Calculations on the point defect In_{Bi} (5-fold site) in Bi2Ag2Ba in Cmme, no. 67 (1 of 12 replaced) with PBEsol (remark: doubtful) yield a density of states within about 0.4 eV of the Fermi level of 0.333 states/eV per atom.
Calculations on the point defect Mo_{Nb} in Nb2TaC2 in R-3m, no. 166 (1 of 14 replaced) with r2SCAN yield a density of states within about 0.4 eV of the Fermi level of 0.400 states/eV per atom.
With PBEsol, we obtain for the point defect Pt_{Ir} in Ir2Hf2La in I4/mmm, no. 139 (10% Pt doping) a density of states within about 0.4 eV of the Fermi level of 0.764 states/eV per atom.
With rVV10, we obtain for Te substituting for I in ZrIBr2 in Ama2 (1 in 8) a density of states within about 0.4 eV of the Fermi level of 0.439 states/eV per atom.
With r2SCAN, we obtain for the point defect Rh_{Ag}^{0} in AgRh2Se4 in I41/amd, no. 141 (28-site supercell) a density of states within about 0.4 eV of the Fermi level of 0.479 states/eV per atom.
Experiment gives SrRuO3 (perovskite, Pnma) an ordered moment of 1.4 μB (for Ru, neutron diffraction). With optB88-vdW, we obtain for SRO (SrRuO3) in Imma, no. 74 a density of states within about 0.4 eV of the Fermi level of 0.591 states/eV per atom, a spin polarisation near the Fermi level of -12.69 % and a largest spin moment on one atom of 1.073 μB.
Calculations on a neutral Ba vacancy in Ba3Au4 in R-3 (28-atom cell) with PBEsol yield a density of states within about 0.4 eV of the Fermi level of 0.461 states/eV per atom.
Calculations on the point defect S_{P} (site 4 of 5) in Nb8AsP7 in Amm2, no. 38 (1 of 14 replaced) with PBEsol yield a density of states within about 0.4 eV of the Fermi level of 0.281 states/eV per atom.
Calculations on the point defect V_{Ba}^{0} in Zn2SrBa in R3m, no. 160 (28-site supercell) with optPBE-vdW yield a density of states within about 0.4 eV of the Fermi level of 0.939 states/eV per atom.
Calculations on Ni substituting for Si in Mn2CoSi in Pmmm (1 in 8) with PBEsol yield a density of states within about 0.4 eV of the Fermi level of 0.872 states/eV per atom, a spin polarisation near the Fermi level of 48.04 %, a net spin moment of the cell of 21.93 μB and a largest spin moment on one atom of 2.438 μB.
Calculations on IrYAsO in P4/nmm, no. 129 with HSE03 yield a density of states within about 0.4 eV of the Fermi level of 0.251 states/eV per atom.
With r2SCAN, we obtain for GaZn7Ag3Sr3 in P1, no. 1 (dopants close together) a density of states within about 0.4 eV of the Fermi level of 0.410 states/eV per atom.